{"compound": "Pd7Pt6Cu19", "space_group": "R-3m", "method": "r²SCAN", "shear modulus μ [GPa]": 63, "Young's modulus E [GPa]": 169}
{"compound": "CaAl2Te4", "space_group": "P4/nbm", "method": "r²SCAN+rVV10", "shear modulus μ [GPa]": 17, "Young's modulus E [GPa]": 43}
{"compound": "GeReO4", "space_group": "C2/m", "method": "r²SCAN", "shear modulus μ [GPa]": 133, "Young's modulus E [GPa]": 336}
{"compound": "elemental boron (B)", "space_group": "C2/m", "system": "spin-unpolarized", "method": "r²SCAN", "shear modulus μ [GPa]": 188, "Young's modulus E [GPa]": 435, "experiment": "B (phase not stated): Young's modulus = 441 GPa (approximate); B (β-rhombohedral (R-105), R-3m): shear modulus = 203 GPa (sound velocity)"}